{"formula": "K2ZnGeSe4", "sg": "P4/nbm, no. 125", "xc": "DFT-PBEsol", "orientationally averaged effective hole mass (harmonic average) [m_e]": 0.902}
{"formula": "TiAg3", "sg": "P4/nmm", "xc": "DFT (LDA)", "remark": "doubtful: it includes the strain energy of another functional's geometry", "formation energy per atom [eV per atom]": -0.02}
{"formula": "MnPtZn2", "sg": "P4/mmm, no. 123", "case": "at p = 2.5 GPa", "xc": "hybrid DFT (HSE06)", "computed bandgap [eV]": 0.00}
{"formula": "Ba3SrTa2O9", "sg": "P63/m", "case": "+2.4% biaxial strain in the (0001) plane", "xc": "DFT-PBEsol", "CBM effective mass [m_e]": 1.05}
{"formula": "Tl2PuCl6", "sg": "P-3m1, no. 164", "xc": "HLE17", "largest local spin magnetic moment μ_spin [μB]": 4.668}
{"formula": "tetragonal SrC2", "sg": "I4/mmm, no. 139", "xc": "MACE-MPA-0+D3(BJ) (machine-learned potential)", "formation energy per atom [eV per atom]": -0.04, "expt.": "formation enthalpy = -84.5 kJ/mol (tetragonal, 298 K)"}
{"formula": "NbWMo6", "sg": "P4/mmm, no. 123", "xc": "PET-OMat-S (machine-learned potential)", "formation energy per atom [eV per atom]": -0.04}
{"formula": "SnS2", "sg": "R-3m, no. 166", "case": "lattice fixed to that of SnSe2", "xc": "HSE06+D3(BJ)", "computed bandgap [eV]": 2.10, "expt.": "unstrained SnS2 (P-3m1): band gap = 2.2 eV (298 K, direct)"}
{"formula": "Au2CdSiS2Se2", "sg": "Fmm2, no. 42", "xc": "DFT (r2SCAN)", "remark": "without LO-TO splitting", "maximum zone-center phonon frequency (no LO-TO splitting) [cm⁻¹]": 451}
{"formula": "NbSiC2", "sg": "R3m, no. 160", "xc": "r2SCAN+rVV10", "calculated density [g/cm³]": 4.741, "mean NN distance [Å]": 1.770, "unit-cell parameter a [Å]": 3.166, "cell parameter along the c axis [Å]": 17.55, "mean bond length between the Nb site and its 3 nearest neighbours [Å]": 2.069}
{"formula": "CI2Se4", "sg": "Pna2_1, no. 33", "case": "at p = 4 GPa", "xc": "HSE06+D3", "computed bandgap [eV]": 1.99}
{"formula": "BeMgO2", "sg": "I-42d, no. 122", "xc": "mBJ", "orientationally averaged effective hole mass (harmonic average) [m_e]": 1.367}